1. VNbO4 [Cmmm]: r2SCAN electronic density of states near the Fermi level (within about 0.2 eV) 0.355 states/eV per atom, DOS spin polarization near EF 96.27 %, largest local magnetic moment (spin contribution) 1.466 μ_B